When the band of the C-H stretch of CH bonded to two C and O (one mode per cell) at the reacting site after the step AlMe2(OiPr) → AlMe(OiPr)* + Me* on bare Mo(110) (1.1 nm² cell) is calculated with r2SCAN+rVV10 (remark: such values missed their lab check in r2SCAN+rVV10; the product may have lower forms), the harmonic wavenumber is 2768 cm-1, the anharmonic wavenumber (Morse estimate) is 2605 cm-1 and the harmonic wavenumber with D in place of H is 2035 cm-1.